r²SCAN+rVV10 run on hydroxylated α-cristobalite SiO2(101) (single silanols, 4.9 OH/nm²), N atom (in C8H18MoN2; bonded to C and Mo; accepting an H bond from O; one of 2 alike) of the adsorbed product of the step O-Mo(NtBu)2(NMe2)* + H → O-Mo(NtBu)2* + HNMe2 (earlier: Mo(NtBu)2(NMe2)2 binds at O-H and loses NMe2 as HNMe2), coverage 0.61 per nm² (remark: the product may have lower forms) finished: bond length N-C = 1.45 Å, bond length N-Mo = 1.78 Å, hydrogen-bond length from H to its acceptor (accepted from O) = 1.80 Å, height above the adsorbate-free surface's top heavy atom = 1.7 Å